Simulation summary

r²SCAN run on delta-WN (10-10) surface finished: surface energy σ = 1.54 J/m2
r²SCAN run on Au2HfIn (211) surface (Fm-3m) finished: surface energy σ = 1.19 J/m2
r²SCAN run on Hf4WN4 (001) surface (I4/m) finished: surface energy σ = 1.87 J/m2
r2SCAN+rVV10 run on Ba4Bi2O (001) surface (I4mm) finished: surface energy σ = 0.43 J/m2
r2SCAN+rVV10 run on P2TeSe2 (401) surface (C2/m) finished: surface energy σ = 0.21 J/m2
r²SCAN run on PrSn2 (061) surface (Cmmm) finished: surface energy σ = 0.62 J/m2
r²SCAN run on Cs2N2F (C2/m), (20-1) surface (remark: may be polar) finished: surface energy σ = 0.21 J/m2
r²SCAN run on BaVTeO6 (11-23) surface (P-31c) (remark: perhaps lowered by a distortion) finished: surface energy σ = 0.61 J/m2
r²SCAN run on BaMg5Au3 (Cmcm), (113) surface (remark: perhaps lowered by a distortion) finished: surface energy σ = 0.75 J/m2
r²SCAN run on CaO3 (211) surface (Aea2) (remark: may be polar) finished: surface energy σ = 1.04 J/m2
r²SCAN run on Nd3Rh7Sb4 (001) surface (C2/m) finished: surface energy σ = 1.11 J/m2
r²SCAN run on CdAlAsSe (R3m), (11-20) surface finished: surface energy σ = 0.53 J/m2
r²SCAN run on Ca2YSe3 (P-3m1), (10-13) surface finished: surface energy σ = 0.65 J/m2
r²SCAN run on Zr6MnZn5 (013) surface (Immm), no spin finished: surface energy σ = 1.86 J/m2
r²SCAN run on MgAl2Si2 (10-11) surface (P-3m1) finished: surface energy σ = 0.71 J/m2
r²SCAN run on SrRh2Al10 (001) surface (Cmcm) finished: surface energy σ = 1.08 J/m2